Calculated properties

With HSEsol+SOC, we obtain for a two-dimensional (2D) nanosheet of monoclinic Ga2InTe3 [Cm, no. 8] (number of layers: 2) a theoretical band gap E_g of 1.74 eV.
Calculations on Lu incorporated on the La sublattice (next to 10 Mg and 3 Pd) in orthorhombic La2Mg4PdPt [Amm2, no. 38] (site fraction 1/6) with HISS yield a density of states within about 0.4 eV of the Fermi energy of 0.441 states/eV per atom.
Calculations on the (0001) surface of La2Pd6B [P-3m1] (5.3 Å film) with SevenNet-0 (machine-learned potential) yield a γ_surf of 0.63 J m-2.
With r2SCAN, we obtain for the (100) facet of tetragonal Ge2SrZn2 [P4/nmm, no. 129] (film thickness 6.5 Å) a mean nearest-neighbor separation of 2.696 Å, a geometric slab thickness excluding atomic radii of 4.688 Å and a shortest interatomic distance of 2.472 Å.
Calculations on the (001) facet of tetragonal Mo2O6V [P42/mnm, no. 136] (film thickness 16.6 Å) with r2SCAN (remark: doubtful) yield a mean nearest-neighbor separation of 1.923 Å.
With PBEsol, we obtain for tetragonal NiSn4 [P4/nbm, no. 125] a density of states within about 0.4 eV of the Fermi energy of 0.480 states/eV per atom.
With vdW-DF-C09, we obtain for a neutral N vacancy in Zr4N [Pm-3m] (40-atom cell, N-rich) (remark: doubtful: it includes the strain energy of another functional's geometry) a defect formation enthalpy ΔH_f of 4.84 eV.
Calculations on a neutral S vacancy (site 1 of 4) in Sn3PtS6Te2 [Cm] (24-atom cell, from the pure elements) with PBEsol yield a defect formation enthalpy ΔH_f of 1.72 eV.
With r2SCAN-L, we obtain for TaMn2Ge [P4/mmm] (remark: doubtful: it includes the strain energy of another functional's geometry) an E_form of -0.14 eV/atom.
Calculations on N incorporated on the O sublattice in scheelite-type CaMoO4 [I41/a, no. 88] (N doping level: 12.5%) with vdW-DF yield a total spin magnetic moment of the cell of 1 Bohr magnetons and a largest atomic spin magnetic moment of 0.639 Bohr magnetons.
Calculations on the (110) facet of tetragonal Hf2Rh3Y [P4/mmm, no. 123] (film thickness 9.1 Å) with r2SCAN yield a γ_surf of 1.51 J m-2.
Calculations on the (11-20) facet of rhombohedral Al5P2Sb3 [R3m, no. 160] (film thickness 6.2 Å) with PBEsol yield a γ_surf of 0.67 J m-2.
Calculations on a two-dimensional (2D) nanosheet of orthorhombic Ga4SSe3 [Pmc21, no. 26] (number of layers: 1) with rVV10 (remark: doubtful) yield an electron affinity of 4.36 eV.
With SevenNet-l3i5 (machine-learned potential), we obtain for a neutral Sn-on-Ti antisite in TiMn4Sn [F-43m] (24-atom cell, from the pure elements) a defect formation enthalpy ΔH_f of 2.33 eV.
With HSE12, we obtain for Mn substituting for Nb in fergusonite LuNbO4 [C2/c] (25% Mn) a theoretical largest E_g near the Fermi energy of 3.852 eV, a theoretical energy gap between occupied and unoccupied states of 3.852 eV, a total spin magnetic moment of the cell of 2 Bohr magnetons and a largest atomic spin magnetic moment of 1.937 Bohr magnetons.
Calculations on LaY3Sb3Bi [Immm] with HSE06 (remark: doubtful: it includes the strain energy of another functional's geometry) yield an excess enthalpy over a mechanical mixture of I4/mmm La4Sb3Bi and I4/mmm Y4Sb3Bi of 22.51 meV per atom.